1. α-cristobalite SiO2(101) with 4.9 single silanols per nm², reaction O-WCl4* + H2S → O-WCl3(SH)* + HCl (co-reactant's ligand exchange; following O-H* + WCl5 → O-WCl4* + HCl; the grafted W is bonded to one O and one OH of the surface), 1.63 nm² cell: transition-state theory on HSE06-D3(BJ)//r²SCAN+rVV10 (remark: r2SCAN+rVV10 missed its lab check on barriers; the products lie above the transition state; the saddle may be that of another motion) log10 of the number of barrier crossings per second per free site from the gas at 1 Torr, 200 °C 4.2, log10 of the number of barrier crossings per second per free site from the gas at 1 Torr, 300 °C 3.9, log10 of the number of barrier crossings per second per free site from the gas at 1 Torr, 400 °C 3.8, log10[k(100 °C)/s⁻¹], starting from the adsorbed state 3.1, log10[k(200 °C)/s⁻¹], starting from the adsorbed state 5.2, log10[k(300 °C)/s⁻¹], starting from the adsorbed state 6.6